1. Y$_3$ScO$_6$ (R$\bar{3}$, no. 148): DFT (PBEsol) calculated widest gap near the Fermi level 4.583 eV, calculated gap between filled and empty levels 4.583 eV
2. RbLaSe2 (R-3m): DFT (r2SCAN) calculated widest gap near the Fermi level 2.658 eV, calculated gap between filled and empty levels 2.658 eV
3. Cd$_5$SSe$_3$Te (Cm, no. 8), point defect V$_\text{Se}^{×}$ (site 2 of 3), supercell of 30 atoms: DFT (PBEsol) calculated widest gap near the Fermi level 0.331 eV, calculated gap between filled and empty levels 0.331 eV
4. monocalcium aluminate (P2$_1$/m, no. 11): r2SCAN+D4 calculated widest gap near the Fermi level 5.715 eV, calculated gap between filled and empty levels 5.715 eV